Calculated properties

[transition-state theory on r2SCAN+rVV10] H-terminated Si(110) except at the reaction site, reaction SiH3CH3(g) → SiH2CH3* + H* (dissociative adsorption) at two bonded surface atoms (bare Si and bare Si), 1.25 nm² surface cell (remark: this method missed its lab check on barriers): log10(rate/s⁻¹) per free site from the gas at 1 Torr, 400 °C = 2.0, log10(rate/s⁻¹) per free site from the gas at 1 Torr, 600 °C = 1.9, log10(rate/s⁻¹) per free site from the gas at 1 Torr, 800 °C = 1.9, log10(rate/s⁻¹) per free site from the gas at 1 Torr, 1000 °C = 1.9, log10 k_ads→TS (k in s⁻¹) at 400 °C = 9.6, log10 k_ads→TS (k in s⁻¹) at 600 °C = 10.2